Computed values

At the DFT-HSE06 level, neutral V(La) in cubic Laves phase lanthanum dialuminide in Fd-3m (supercell of 24 atoms) shows a density of states within about 0.4 eV of the Fermi energy of 0.439 states/eV per atom.
According to DFT-r2SCAN, a cobalt arsenic sulfide(010) slab in Pmn2_1 (4.5 Å thick) has a surface energy γ of 1.90 J/m^2.
At the DFT-r2SCAN level, the (10-10) surface of HfNiGa in P-62m (5.9 Å film) shows a density of states within about 0.2 eV of the Fermi energy of 0.912 states/eV per atom.
At the DFT-r2SCAN level, a BaAgSbSe3(110) slab in P2_1/m (11.3 Å thick) (remark: doubtful: it includes the strain energy of another functional's geometry) shows a surface energy γ of 0.39 J/m^2.